Relaxed structures from a DFT study of the gas-phase protolysis Al(OH)Cl2 + H2O → Al(OH)2Cl + HCl

They can include metastable forms and fragments. Learned potentials proposed many of the starting structures.

The reactants' complex (1 Al, 2 Cl, 3 H and 2 O atoms, singlet), relaxed in ωB97X-D3(BJ):
8
pbc="F F F"
Al 0.666 -0.067 -0.018
Cl 2.028 1.524 0.137
Cl 1.03 -1.417 -1.609
O -0.074 -0.651 1.408
H 0.36 -0.693 2.261
O -1.026 0.648 -0.673
H -1.301 0.243 -1.511
H -1.683 0.412 0.005
